Simulation summary

W3CuY4Ba8O24 [I4/mmm, No. 139]
functional: r2SCAN+U
crystal density: 6.80 g/cm3
energy relative to the most stable decomposition products: 19 meV atom⁻¹

Al2Fe8Ge [C2/m, No. 12]
functional: r²SCAN
incompressibility: 147 GPa

Ti2ON2 [P1]
functional: HSE
calculated bandgap: 2.14 eV

aluminate sodalite Al6Ca4O12Te
functional: r2SCANh
V/N: 16.6 A^3/atom

beta-As2Te3 [R-3m]
functional: HSE
calculated direct band gap: 0.57 eV
expt.: As2Te3 (C2/m): band gap = 1.0 eV (298 K)

CuNiZr4 [I422, No. 97], (3 1 2) face, NSP calculation
functional: r²SCAN
surface energy: 1.84 J m-2

pyrochlore Mn2Y2O7, (2 1 1) face
functional: r²SCAN
surface energy: 1.96 J m-2

Sc3BiO7 [Cmcm, No. 63]
functional: HSE
enthalpy of formation: -2.65 eV atom⁻¹

HfSiO4 [I41/amd]
functional: r2SCAN, from the elastic constants
polycrystalline P-wave velocity VP: 7.49 km s⁻¹
vt (polycrystal): 4.06 km s⁻¹
θD from the elastic constants Cij: 602 K

GaInAg2O4 [P2/m, No. 10], bands: hse06, direction: fastest, kelvin: 600, field: 100, length: 50
functional: ensemble Monte Carlo (on r2SCAN's valleys corrected by HSE06)
peak electron drift velocity at 600 K: 1.831 10⁷ cm/s
applied field at 600 K needed to bring electrons to 90% of their highest drift velocity: 180 kV/cm
field strength at which the electron velocity peaks at 600 K: 230 kV/cm
v_drift (electrons, F = 100 kV/cm, T = 600 K): 0.96 10⁷ cm/s
average energy per electron at 600 K in an electric field of 100 kV/cm: 0.111 eV
mean electron velocity over the first 50 nm of travel (E = 100 kV/cm, T = 600 K): 0.88 10⁷ cm/s

Ge3SiTe4 [R3m, No. 160]
functional: Meep, on r2SCAN+rVV10 with the gap of HSE06
ER of the wire-grid polarizer (WGP) at 248 nm: 18.5 dB
WGP transmittance at 248 nm: 48 %

B20 RuGe
functional: r2SCAN0, of the electrons alone, at long wavelengths
birefringence: 0.000
optical index n: 4.450